Task: estimate the DFT-PBEsol result for CoRu5Sn6 [C2/m].
Answer: density of states N(E) averaged over approximately EF ± 0.4 eV 1.085 states/eV per atom, spin polarization near EF -23.72 % and maximum local spin moment 1.139 μ_B